Calculated properties

## trigonal Ti<sub>2</sub>N (space group No. 164)
HSE results
density of states within about 0.2 eV of the Fermi energy: 0.680 states/eV per atom
average electron speed at the Fermi level: 3.118 10⁵ m/s

## PtAlO4 (space group Cmmm)
WC results
density of states within about 0.2 eV of the Fermi energy: 0.422 states/eV per atom